First-principles data

compound  space group  functional  remark  optical absorption edge at 1 μm⁻¹ (direct transitions only) [eV]  calculated offset of the absorption onset above the band gap [eV]  optical absorption edge at 10 μm⁻¹ (direct transitions only) [eV]  optical absorption coefficient for vertical transitions at a wavelength of 589 nm [per μm]  maximum theoretical PV efficiency for a 0.5-micrometer-thick absorber (direct absorption only) [%]
VAt2  No. 164  r²SCAN+rVV10 shifted to the HSE06 gap  -  3.47  0.10  3.71  0.00  1.3
C18H28N2O9  No. 5  r²SCAN+rVV10 shifted to the HSE06 gap  -  5.45  0.09  5.68  0.00  0.0
PaNaKF6  No. 147  r²SCAN shifted to the HSE06 gap  -  4.12  0.70  7.08  0.00  0.2
SnPbRb2O4  No. 31  r²SCAN shifted to the HSE06 gap  -  3.70  0.00  3.87  0.00  0.6
SnCdBrCl3  No. 63  r²SCAN+rVV10 shifted to the HSE06 gap  -  3.30  0.04  3.38  0.00  2.2
Al2TeS4  No. 87  r²SCAN shifted to the HSE06 gap  -  2.93  0.35  3.11  0.00  4.6
NH4VO2(SO4)·3H2O  P21  r²SCAN+rVV10 shifted to the HSE06 gap  -  4.76  0.08  5.01  0.00  0.0
RbMoO6As  No. 70  r²SCAN shifted to the HSE06 gap  -  4.56  0.36  5.12  0.00  0.0
weberite-type NbGd3O7  No. 63  r²SCAN shifted to the HSE06 gap  -  4.54  0.43  5.02  0.00  0.0
V4SrCs2O12  No. 123  r²SCAN shifted to the HSE06 gap  -  4.54  0.31  4.93  0.00  0.0
CsK3Tl2Br6  C2/m  r²SCAN+rVV10 shifted to the HSE06 gap  -  4.60  0.06  5.02  0.00  0.0
cesium hexabromobismuthate(III)  No. 84  r²SCAN shifted to the HSE06 gap with spin–orbit coupling  -  3.32  0.08  3.35  0.00  2.1
C18F16  No. 2  r²SCAN+rVV10 shifted to the HSE06 gap  -  4.07  0.53  4.16  0.00  0.2
C28H22N2Nd2O18  No. 2  r²SCAN+rVV10 shifted to the HSE06 gap  4f levels left out  4.13  0.05  4.13  0.00  0.0
K2GaAlF6  R-3  r²SCAN shifted to the HSE06 gap  -  5.74  0.13  5.90  0.00  0.0
Cd2Br3Cl  Pm  r²SCAN+rVV10 shifted to the HSE06 gap  -  4.31  0.23  5.11  0.00  0.0
La2AgRbBr8  No. 10  r²SCAN+rVV10 shifted to the HSE06 gap  -  4.12  0.30  4.78  0.00  0.0
C2H12N2O16S3U2  No. 1  r²SCAN+rVV10 shifted to the HSE06 gap  -  4.36  0.09  4.58  0.00  0.0
Ba2OS  Pmn21  r²SCAN+rVV10 shifted to the HSE06 gap  -  3.35  0.09  4.08  0.00  1.9
C3H5N5O3Zn  Cc  r²SCAN+rVV10 shifted to the HSE06 gap  -  6.36  0.13  6.55  0.00  0.0
Cs5NaCl6  C2/m  r²SCAN+rVV10 shifted to the HSE06 gap  -  6.14  0.07  6.60  0.00  0.0
Dy2SrO4  No. 62  r²SCAN shifted to the HSE06 gap  4f levels left out  5.87  0.65  6.33  0.00  0.0
ULi2Cl6  No. 162  r²SCAN+U shifted to the HSE06 gap  -  3.36  0.15  5.05  0.00  0.7
ZnKRbH4  No. 63  r²SCAN shifted to the HSE06 gap  -  5.08  0.77  5.50  0.00  0.0
CoCsBr3  No. 12  r²SCAN+U+rVV10 shifted to the HSE06 gap  -  4.08  0.19  4.34  0.00  0.0
BrF  P212121  r²SCAN+rVV10 shifted to the HSE06 gap  -  3.52  0.11  3.68  0.00  1.2
La2CdO2Se2  P42/nmc  r²SCAN shifted to the HSE06 gap  -  3.08  0.05  3.70  0.00  3.6
Ba6SnNb4O18  R-3m  r²SCAN shifted to the HSE06 gap  -  4.97  0.21  5.29  0.00  0.0
C35H38O5  No. 1  r²SCAN+rVV10 shifted to the HSE06 gap  -  5.07  0.05  5.44  0.00  0.0
K2GaB5O10·4H2O  No. 20  r²SCAN shifted to the HSE06 gap  -  7.23  0.54  8.45  0.00  0.0
C20H24CuN18O8  No. 2  r²SCAN+rVV10 shifted to the HSE06 gap  -  5.82  2.08  6.61  0.00  0.0
LiUO2(AsO4)·4H2O  No. 85  r²SCAN shifted to the HSE06 gap with spin–orbit coupling  -  4.79  0.11  5.73  0.00  0.0